First-principles data

Task: estimate the DFT (r2SCAN) result for SrY2AgAu2In3 (Amm2, #38).
Answer: reflectance trough wavelength 520 nm and R_min at the reflectivity dip 49 %

Q: What does DFT (r2SCAN) give for MgFeSb (P4/nmm, #129)?
A: The density of states at the Fermi energy including spin-orbit interaction is 0.09 per eV per atom.